BLYP predicts that the point defect v_Cu^{0} in Hf4CuZn [No. 124] (24 atoms per supercell) has a DOS near E_F (about ±0.4 eV) of 1.085 states/eV per atom.
DFT (PBEsol) gives the point defect Sn_Rh in L12 VRh3 (substituted fraction x = 1/24) (remark: doubtful: the average over energy may be far from the value at the Fermi level itself, and can even change the other way) a DOS near E_F (about ±0.4 eV) of 0.790 states/eV per atom.
mBEEF predicts that Hf4RhAu [P4/mmm] has a DOS near E_F (about ±0.4 eV) of 0.557 states/eV per atom.
r2SCAN meta-GGA gives Co8Fe4SiGe3 [No. 221] a DOS near E_F (about ±0.4 eV) of 0.334 states/eV per atom, a largest local magnetic moment (spin contribution) of 3.202 μB and an E_mix (ref. Co2FeSi and Co2FeGe, both Pm-3m) of 7.888 meV/atom.
r2SCAN meta-GGA predicts that YNiCuSi2 [No. 119] has a DOS near E_F (about ±0.4 eV) of 0.393 states/eV per atom.
SG4 gives Ti substituting for W in W2C [P-31m] (1 in 18) a DOS near E_F (about ±0.4 eV) of 0.522 states/eV per atom.
r2SCAN+SOC predicts that the point defect Li_Cu (site 1 of 3) in Ca4Cu3Al [No. 25] (substituted fraction x = 1/12) has a DOS near E_F (about ±0.4 eV) of 0.638 states/eV per atom.
AM05 gives the point defect v_Sn^{0} in SnGeSi3 [No. 12] (30 atoms per supercell) a DOS near E_F (about ±0.4 eV) of 0.193 states/eV per atom.